Simulation summary

- ScAg2Mg in Fm-3m: LDA (VWN) electronic density of states near the Fermi level (within about 0.4 eV) 0.652 states/eV per atom
- Cu$_{2}$CoSn in Cmcm, #63: GGA-PBEsol electronic density of states near the Fermi level (within about 0.4 eV) 0.720 states/eV per atom
- NbSTe in R3m, #160: PBE+D3(BJ) electronic density of states near the Fermi level (within about 0.4 eV) 0.766 states/eV per atom
- Cu$_{4}$O$_{2}$SeS in P2, #3, (1+1) SL: LDA (VWN) electronic density of states near the Fermi level (within about 0.4 eV) 0.416 states/eV per atom
- Cu$_{2}$MnSnSe$_{2}$S$_{2}$ in Fmm2, #42, (1+1) SL: RPBE electronic density of states near the Fermi level (within about 0.4 eV) 0.189 states/eV per atom, degree of spin polarisation around E$_{F}$ 11.60 %, largest local spin magnetic moment μ$_{spin}$ 4.051 Bohr magnetons
- MgVAs$_{2}$ in P6$_{3}$/mmc, #194: r²SCAN electronic density of states near the Fermi level (within about 0.4 eV) 0.240 states/eV per atom, degree of spin polarisation around E$_{F}$ 33.78 %, largest local spin magnetic moment μ$_{spin}$ 1.154 Bohr magnetons
- LaNiC$_{2}$ in Amm2, #38: LDA electronic density of states near the Fermi level (within about 0.4 eV) 0.445 states/eV per atom
- HfGe in P63/mmc: SCAN electronic density of states near the Fermi level (within about 0.4 eV) 0.306 states/eV per atom
- TaVC$_{2}$ in Imm2, #44: GGA-PBEsol electronic density of states near the Fermi level (within about 0.4 eV) 0.819 states/eV per atom
- ScTaRuFe in P4mm, #99: LDA electronic density of states near the Fermi level (within about 0.4 eV) 0.458 states/eV per atom
- NbMo$_{3}$ in R$\bar{3}$m, #166: PW91 electronic density of states near the Fermi level (within about 0.4 eV) 0.555 states/eV per atom
- Ti$_{2}$MoWC$_{2}$ in P3m1, #156, (1+1) SL: BLYP electronic density of states near the Fermi level (within about 0.4 eV) 0.533 states/eV per atom
- Ta$_{3}$Ti in Cmmm, #65: rSCAN electronic density of states near the Fermi level (within about 0.4 eV) 1.466 states/eV per atom
- PtAu in P4/mmm, 1 + 1 superlattice: GGA-PBE (remark: doubtful) electronic density of states near the Fermi level (within about 0.4 eV) 0.823 states/eV per atom
- Cu$_{2}$MnIn in Fm$\bar{3}$m, #225: LDA electronic density of states near the Fermi level (within about 0.4 eV) 0.384 states/eV per atom, degree of spin polarisation around E$_{F}$ -16.66 %, largest local spin magnetic moment μ$_{spin}$ 3.480 Bohr magnetons